First-principles data

When CaCo4O4Sr [I422] is calculated with r²SCAN, the average volume per atom is 16 Å³ per atom. We ran HSE06 on BeCd3S2Te2 [Pm] (+0.75% biaxial strain in the (001) plane) and found that its average volume per atom is 27 Å³ per atom. When CaHf2O6Sr [P4/mmm] is calculated with PBEsol, the average volume per atom is 14 Å³ per atom. When MoMnCu6 [P-6m2] is calculated with MACE-MPA-0 (machine-learned potential) (remark: not the ground state), the average volume per atom is 13 Å³ per atom. We ran PBEsol on Al2Ta2W3 [R-3m] and found that its average volume per atom is 16 Å³ per atom. We ran r²SCAN on Ba2AlGaSn2H2 [P3m1] (+0.75% uniaxial strain along [0001]) and found that its average volume per atom is 24 Å³ per atom. When Fe2MnPd2Pt [P2/m] is calculated with PET-OMat-S (machine-learned potential) (remark: not the ground state), the average volume per atom is 14 Å³ per atom. When RuPtPdCu [F-43m] is calculated with PBEsol, the average volume per atom is 14 Å³ per atom.